DFT results

* AgCu3Mn4O12 (Im-3): r2SCAN+U wavelength (dip in reflectance) 700 nm, reflectance (dip in reflectance) 27 %
* intermetallic Ba4CaInAl5 (P-6m2, hexagonal): r2SCAN wavelength (dip in reflectance) 460 nm, reflectance (dip in reflectance) 45 %
* Y4GeBiTe2 (P2/m): r2SCAN+rVV10 wavelength (dip in reflectance) 440 nm, reflectance (dip in reflectance) 32 %
* intermetallic VCr4Mn5 (P4/mmm, tetragonal): r2SCAN wavelength (dip in reflectance) 540 nm, reflectance (dip in reflectance) 40 %
* MgNiSb (magnesium nickel antimonide) (Pnma, orthorhombic): r2SCAN wavelength (dip in reflectance) 650 nm, reflectance (dip in reflectance) 37 %
* Zr2PS (R3m): r2SCAN wavelength (dip in reflectance) 400 nm, reflectance (dip in reflectance) 28 %
* intermetallic YMg4Ag2 (P42/mnm, tetragonal): r2SCAN wavelength (dip in reflectance) 720 nm, reflectance (dip in reflectance) 70 %
* intermetallic Mg8PdBi2 (C2/m, monoclinic): r2SCAN wavelength (dip in reflectance) 630 nm, reflectance (dip in reflectance) 55 %